DFT results

We ran r2SCAN meta-GGA on Ta substituting for Al at the Σ3 (111)[1-10] symmetric tilt grain boundary in CsCl-type NiAl (substituting for Al 1.8 Å from the boundary plane, one solute atom per 0.57 nm²) (remark: not checked against measurements) and found that its segregation energy relative to a substitutional site in bulk NiAl (negative = favorable segregation) is -0.52 eV.